Computed values

gas-phase dissociative ionization e⁻ + SbH(NEtMe)2 → Sb(NEtMe)2 + H⁺ + 2 e⁻ by r²SCAN-D4//ωB97X-D3(BJ) (remark: not checked against measurements) => thermochemical threshold energy at 0 K 16.19 eV
Ga7AlAs8 (space group F-43m), interstitial Ta, an ordered alloy, with the pure elements as reservoirs by rev-vdW-DF2 with HSE06 band edges (remark: a lower state may be missing; not checked against measurements) => formation energy with Fermi level in mid gap 3.91 eV, most stable charge with Fermi level in mid gap 1 e
protonolysis reaction Pt(CH3)2(CO)2(g) + N2H4(g) → Pt(NH2NH)(CH3)(CO)2(g) + CH4(g) by transition-state theory with Eckart tunneling on ωB97M-V//ωB97X-D3(BJ) (remark: this method missed its lab check on rates) => log10 of the rate constant in cm³ molecule⁻¹ s⁻¹ (100 °C, high-pressure limit) -38.8, log10 of the rate constant in cm³ molecule⁻¹ s⁻¹ (200 °C, high-pressure limit) -33.9, log10 of the rate constant in cm³ molecule⁻¹ s⁻¹ (300 °C, high-pressure limit) -30.5, log10 of the rate constant in cm³ molecule⁻¹ s⁻¹ (400 °C, high-pressure limit) -28.0
surface-fluorinated monoclinic HfO2(-111) (F areal density 18.3 nm⁻²), one impact of a neutral 50 eV Ar atom, polar angle 0°, aim 0.1 Å from highest Hf, trajectory clearing F at 1.8 Å above the top by 0.54 Å and Hf at the top by 0.10 Å, T_slab = 0 K, depth origin at the host's highest atom, positive downward by r²SCAN molecular dynamics (remark: the total energy wasn't well conserved; one trajectory, not a mean) => gain in potential energy (at 27.5 fs) 16.45 eV, gain in potential energy (at 38.2 fs) 13.89 eV, gain in potential energy (at 70.2 fs) 20.40 eV, gain in potential energy (at 100.7 fs) 21.52 eV, gain in potential energy (at 121.2 fs) 21.90 eV, gain in potential energy (at 152 fs) 20.48 eV
reaction Rh(acac)(cod)* + O* → Rh(CH3C(O)CHC(CH2)O)(cod)* + OH* on Rh(211), acac: acetylacetonate, cod: 1,5-cyclooctadiene by harmonic transition-state theory on optB88-vdW//rev-vdW-DF2 (remark: the same calculation in rev-vdW-DF2 missed its lab check on barriers; the barrier may be too low, as DFT didn't follow the whole path; the barrier may be far too high, as the path may not begin at the reactant's lowest pose) => log10 of the forward rate constant in s⁻¹ (200 °C, per site at unit coverages) 1.9, log10 of the forward rate constant in s⁻¹ (300 °C, per site at unit coverages) 3.8, log10 of the forward rate constant in s⁻¹ (400 °C, per site at unit coverages) 5.1, log10 of the backward rate constant in s⁻¹ (300 °C, per site at unit coverages) -0.9
formation of IrH(SiH3)2(PF3)3 from IrH(PF3)3 and Si2H6 by gas-phase oxidative addition by transition-state theory with Eckart tunneling on ωB97M-V//ωB97X-D3(BJ) (remark: this method missed its lab check on rates; overstated, as the saddle lies below the reactants; may be far slower at low pressure) => log10 of the reaction probability per collision (100 °C, high-pressure limit) -5.3, log10 of the reaction probability per collision (200 °C, high-pressure limit) -5.5, log10 of the reaction probability per collision (300 °C, high-pressure limit) -5.5, log10 of the reaction probability per collision (400 °C, high-pressure limit) -5.6
palladium cluster containing 6 atoms, supported on titanium(0001), most stable horizontal arrangement by PBEsol (remark: the program warned about an electronic state; the slab's magnetism may be an artefact) => shortest Pd-Pd distance within the cluster 2.75 Å, shortest distance to a surface Ti atom 2.46 Å, net Hirshfeld spin moment on the cluster 0.0 μB, adhesion energy against the free cluster frozen in this shape (positive if bound) 25.85 eV
a-In–Ga–Zn–O with cation ratio In:Ga:Zn = 2:1:3, Zn atom (bonded to 4 O; 3.12 Å from the defect) at interstitial H (charge +1; as a hydroxyl; nearest metals In at 2.7 Å, In at 2.8 Å, Zn at 2.8 Å, Zn at 2.8 Å and Ga at 3.1 Å) by r2SCAN (remark: such values missed their lab check; a learned potential made the glass; includes a lasting rearrangement of the glass; the sign means little, as η is near 1) => quadrupole coupling C_Q of ⁶⁷Zn -21.8 MHz, field-gradient asymmetry η 0.95
IrAl (space group Pm-3m, no. 221), one I atom captured by the Al monovacancy, I coordinated by 8 Ir and 6 Al by PBEsol on rescaled r²SCAN geometries (remark: not checked against measurements; the real crystal is probably full of vacancies, unlike this ideal one; the small cell strains the interstitial, raising its energy) => binding energy of interstitial I to the vacancy (positive if they attract, without zero-point energy) 7.40 eV, binding energy of interstitial I to the vacancy (positive if they attract, with zero-point energy from r2SCAN) 7.42 eV
AlN(10-10), with one F on each top Al and one H on each top N, N atom (bonded to 2 C and Hf, and to Al of the surface) of intact adsorbed Hf(NMe2)4, θ = 1.08 nm⁻² by r²SCAN+rVV10 => shortest bond length N-C 1.47 Å, longest bond length N-C 1.48 Å, bond length N-Hf 2.27 Å, bond length N-Al (to the surface) 2.16 Å, height above the adsorbate-free surface's top heavy atom 0.7 Å
protonolysis reaction Al(CH3)2Cl(g) + PH3(g) → Al(CH3)(PH2)Cl(g) + CH4(g) by ωB97X-D3(BJ) => Al-P distance (new bond in the first product) 2.30 Å, Al-P Mayer bond order (new bond in the first product) 1.10, Hirshfeld charge on the Al in the first product 0.50 e, H-C distance (new bond in the second product) 1.10 Å, H-C Mayer bond order (new bond in the second product) 1.00
rhombohedral Bi2Se3 (space group R-3m, no. 166), point defect Al_i, at the chemical-potential limit giving the lowest formation energy, Δμ(Al) = -1.53 eV (elemental reference) by r²SCAN+rVV10 with HSE06 band edges (remark: a lower state may be missing; not checked against measurements) => formation energy with Fermi level at valence band top (charge +3) -1.05 eV, formation energy with Fermi level in mid gap 0.16 eV
decomposition of surface-bound SiH3N(CH3)2 to surface-bound SiH2N(CH3)2 and H on Si-terminated PtSi(011) (b < a < c) bearing an Pt precoverage of 17.7 per nm², slab area 1.58 × 10⁻¹⁴ cm² per cell by rev-vdW-DF2 (remark: this method missed its lab check on clean surfaces' barriers; the saddle has no imaginary mode on a rigid slab; it binds differently on the clean surface) => energy of the transition state less that on the clean surface, both relative to the gas -0.23 eV
wurtzite ZnO, nearest-neighbor Al_Zn–Li_Zn pair, charge 0, Cs symmetry, local vibrational mode: the 6th highest of 10, in a phonon gap by r2SCAN (remark: its lab check passed, but had no case like this) => harmonic wavenumber 359 cm-1, harmonic wavenumber (⁶Li in place of ⁷Li at the defect's Li) 362 cm-1, harmonic wavenumber (¹⁸O in place of ¹⁶O at an O 1.94 Å from the defect's Li) 355 cm-1
clean W(110) surface, C atom (in C8H23HfN4; bonded to 3 H and N; one of 7 alike) of reacted Hf(NMe2)4 (split into C8H23HfN4 (on W) and H (on W)), θ = 0.88 nm⁻² by r²SCAN ΔSCF on r²SCAN+rVV10 geometries (remark: not checked against measurements; other products may be lower) => core-level C 1s binding-energy shift (relative to C bonded to 3 H and N in gaseous Hf(NMe2)4, a mean over 8 such atoms, after adding the adsorbate-free surface's work function) -0.41 eV, initial-state part of the C 1s shift (relative to C bonded to 3 H and N in gaseous Hf(NMe2)4, a mean over 8 such atoms, after adding the adsorbate-free surface's work function) 1.91 eV, final-state (screening) part of the C 1s shift (relative to C bonded to 3 H and N in gaseous Hf(NMe2)4, a mean over 8 such atoms, after adding the adsorbate-free surface's work function) -2.32 eV
the reaction Zr(CH3)2Cp2* + H* → Zr(CH3)Cp2* + CH4* on Si-terminated ZrSi2(021) (axes c < a < b) by optB88-vdW//rev-vdW-DF2 (remark: this method puts whole depositions too far uphill) => reaction energy (each species adsorbed separately) -0.39 eV
Mg-substituted wurtzite ZnS (16.7% cation-site substitution), zero stress, single Zn40Mg8S48 SQS, monodomain state by r2SCAN (remark: not checked against measurements) => elastic constant C11 119 GPa, elastic constant C12 57 GPa, elastic constant C13 45 GPa, elastic constant C33 138 GPa, elastic constant C44 27 GPa
Nb (space group Im-3m, no. 229), migration of the silver interstitial by RPBE on r²SCAN geometries (remark: not checked against measurements; activation energies built on it missed their lab check) => migration barrier (in all three dimensions) 0.17 eV
Cu (space group Fm-3m), solute Ge on the (100) surface, unreconstructed, with the step along [011], on the vicinal (9 -1 1) surface with terraces 11.4 Å wide, one Ge per 7.6 Å of step, relative to Ge in place of a top-layer Cu atom in the terrace's middle by PBEsol (remark: not checked against measurements) => site energy (in place of a step-edge Cu atom) -0.17 eV, site energy (in place of a top-layer Cu atom at the step's foot) 0.18 eV, site energy (attached to the step as an adatom, with the extra Cu atom at the bulk's energy) 0.10 eV, site energy (as an adatom on the terrace, with the extra Cu atom at the bulk's energy) 0.42 eV
α-cristobalite SiO2(101) with a single-silanol density of 4.9 nm⁻², band of the antisymmetric C-H stretch of CH2 bonded to C and O (3 modes per cell) at the reacting site after the step O-H* + Hf(OEt)4 → O-Hf(OEt)3* + EtOH, computational cell 1.6 nm² in area by rev-vdW-DF2 (remark: such values missed their lab check in r2SCAN+rVV10; the product may have lower forms) => harmonic wavenumber (intensity-weighted mean) 2935 cm-1
cubic diamond (C), nearest-neighbor B_C–H_i pair, N↑ − N↓ equivalent to 1 μB at q = -1 and 0 μB at q = -2 by HSE06 (remark: the pair isn't bound at some charges; such values missed their lab check) => relaxation energy (charge -1, from the geometry of charge -2) 0.15 eV, Huang Rhys factor (charge -1, from the geometry of charge -2) 1.3, effective phonon energy (charge -1, along the -1/-2 configuration coordinate) 119 meV, relaxation energy (charge -2, from the geometry of charge -1) 0.17 eV, Huang Rhys factor (charge -2, from the geometry of charge -1) 1.5, effective phonon energy (charge -2, along the -1/-2 configuration coordinate) 112 meV
low-density amorphous InGaZnO4 (5.24 g/cm³), Zn atom (neighbours O at 1.91, 1.98 and 2.05 Å; H at 1.62 Å; nearest metal Zn at 2.76 Å; 1.62 Å from the defect) at an O vacancy with one H 2.6 Å away (charge -1; as H on metal; the missing O was bonded to 2 In and 2 Zn; the metals nearest to the vacant site are In at 1.6 Å, In at 2.0 Å, Zn at 2.2 Å, Zn at 2.3 Å and Ga at 3.4 Å) by LAK on r²SCAN geometries (remark: such values missed their lab check; a learned potential made the glass; metals trap two of the electrons, and in HSE06 such forms are almost never as stable as charge +1; the sign means little, as η is near 1) => quadrupole coupling C_Q of ⁶⁷Zn 24.0 MHz, field-gradient asymmetry η 0.87
elementary step CH3N(C)CH2C(CH3)O* + O* → CH3N(C)CH2C(CH2)O* + OH* on Ni(111) by RPBE//rev-vdW-DF2 (remark: not checked against measurements) => reaction energy (each species adsorbed separately) -0.03 eV
2H-MoS2 (space group P63/mmc), C on S's site next to C on S's site, 2H polytype, at the measured lattice, charge -2, D3h symmetry, local vibrational mode: the highest of 4, shared by the defect's C and C by r2SCAN => share of the mode's kinetic energy (on one of the defect's two C) 0.47, share of the mode's kinetic energy (on the other of the defect's two C) 0.47, share of the mode's kinetic energy (on a Mo 2.02 Å from the defect's C) 0.03, angle of the motion from the c axis (for one of the defect's two C) 6 degrees
clean TiO2 anatase (101), ordered monolayer of the sulfonic acid C10H5F17O3S (R-SO3H → RSO3* + H*, R = 1H,1H,2H,2H-perfluorodecyl, H* on a surface anion) by r²SCAN+rVV10 on rev-vdW-DF2 geometries (remark: not checked against measurements; a small difference, which magnifies errors) => reaction energy per added molecule (on going from 2.07 to 2.58 per nm², negative if favourable) -3.1 eV, reaction energy per added molecule (on going from 2.58 to 3.45 per nm², negative if favourable) -2.4 eV
decomposition of Al(CH3)2Cl* to Al(CH3)Cl* + CH3* on D0₂₃-structured (I4/mmm) ZrAl3(110) with Al termination by harmonic transition-state theory on optB88-vdW//rev-vdW-DF2 (remark: the same calculation in rev-vdW-DF2 missed its lab check on barriers; no saddle, as the path falls straight to the products) => log10 of the forward rate constant in s⁻¹ (200 °C) 13.0, log10 of the forward rate constant in s⁻¹ (300 °C) 13.1, log10 of the forward rate constant in s⁻¹ (400 °C) 13.1, log10 of the backward rate constant in s⁻¹ (300 °C, per site at unit coverages) 11.5, log10 of the reaction probability per collision from the gas (300 °C) 0.0
polar orthorhombic (Pca21) HfO2 with La on 12.5% of the cation sites, Si on 6.25% of the cation sites and compensating vacancies on 3.12% of the O sites, stress-free, one quasi-random Hf26La4Si2O62 cell, lowest unconstrained path found for polarization reversal in 32 formula units by r²SCAN+rVV10 (remark: not checked against measurements; its saddle is one of uniform reversal) => switching barrier 52.2 meV per formula unit
vitreous La2Hf2O7, reaction La-O + HF → La-F + H-O of one molecule with one La-O bond, at one 2.39 Å bond picked for a low transition state, with the attacked La bonded to 8 O, and the leaving O to 1 Hf and 2 La at angles of 100° and 115° to the bond, before the molecule comes by r²SCAN+rVV10 (remark: a learned potential made the glass) => Bader charge of the attacked La 2.15 e, Bader charge of the leaving O -1.33 e
MoP (space group P-6m2, no. 187), zinc diffusion via vacancies, replacing phosphorus, with a phosphorus-site vacancy as its partner by RPBE on r²SCAN geometries (remark: not checked against measurements; activation energies built on it missed their lab check) => migration barrier (within the (001) plane) 1.82 eV, upper bound on the migration barrier (in all three dimensions) 4.27 eV, top of the highest hop in which the guest moves (above the lowest guest-vacancy pair) 1.28 eV
amorphous In-Ga oxide (In:Ga = 1:1), O atom (neighbours Ga at 1.85 Å (which has 4 O), Ga at 1.88 Å (5 O), In at 2.21 Å (5 O); 3.9 Å from the defect) at an O vacancy (charge +2; the missing O was bonded to 2 In and 1 Ga; nearest metals In at 2.1 Å, In at 2.7 Å, Ga at 3.0 Å, Ga at 3.0 Å and Ga at 3.2 Å), 1 eV broadening, energy scale calibrated to ZnO's measured peak by LAK with a full core hole on r²SCAN geometries (remark: such values missed their lab check; a learned potential made the glass; includes a lasting rearrangement of the glass) => onset of the O K-edge absorption (where the cross-section reaches 0.25 Mb) 532.23 eV, centroid of the O K-edge absorption (over 528 to 548 eV) 538.73 eV, peak energy of the O K-edge absorption (1st of 2 peaks) 534.7 eV, peak energy of the O K-edge absorption (2nd of 2 peaks) 538.4 eV
rutile GeO2 (P42/mnm) with Ti/(Ti+Ge) = 4.17% (1.5×10²¹ cm⁻³), neutral dopants on a regular lattice, r2SCAN cell of the dopant-free crystal, SOC off by r2SCAN (remark: not checked against measurements) => number of free carriers per dopant in the host's bands 0.00
Al(CH2CHCH2)(C2H5)* dissociation to Al(CH2CHCH2)* + C2H5* on Ni2Al3(10-11)-Al by r²SCAN+rVV10//rev-vdW-DF2 (remark: the same calculation in rev-vdW-DF2 missed its lab check; the saddle has no imaginary mode on a rigid slab; the barrier may be too low, as DFT didn't follow the whole path) => activation barrier from the adsorbed reactant 0.99 eV